First-principles data

At the PBEsol on HSE06 geometries level, a vacancy of O in rutile TiO2 (space group P42/mnm) (charge 0, spin 1, about C1 symmetry, nucleus: Ti with 6 O at 1.98 to 2.05 Å, 7.52 Å from the atom with the most spin) (remark: hardly checked against measurements for such a metal; the orbital term is left out, and may be large) shows an axial ⁴⁷Ti hyperfine coupling b (A∥ = a + 2b) of 3.38 MHz.

At the DD-PBE0 on HSE06 geometries level, O on C's site next to Ti on Si's site in 4H-SiC (space group P63mc) (4H polytype, charge +1, spin 1/2, on the hexagonal site of C and the quasi-cubic site of Si, about Cs symmetry, nucleus: Ti with 3 C at 2.00 to 2.14 Å and 1 O at 2.13 Å, part of the defect and with the most spin) (remark: transition-metal guests' couplings missed their lab check; the orbital term is left out, and may be large) shows an axial ⁴⁷Ti hyperfine coupling b (A∥ = a + 2b) of 13.0 MHz.

According to hybrid DFT (HSE06), an interstitial Ti atom in diamond-cubic Ge (at the measured lattice, charge +1, spin 3/2, about Td symmetry, nucleus: Ti with 10 Ge at 2.57 to 2.88 Å, part of the defect and with the most spin) (remark: transition-metal guests' couplings missed their lab check; the orbital term is left out, and may be large) has an axial ⁴⁷Ti hyperfine coupling b (A∥ = a + 2b) of 0.00 MHz.

According to hybrid DFT (HSE06), a Li dopant on an Al site next to a Ti dopant on an Al site in wurtzite AlN (charge -2, spin 1/2, about Cs symmetry, nucleus: Ti with 4 N at 1.86 to 2.16 Å, part of the defect and with the most spin) (remark: transition-metal guests' couplings missed their lab check; the orbital term is left out, and may be large) has an axial ⁴⁷Ti hyperfine coupling b (A∥ = a + 2b) of 15.9 MHz.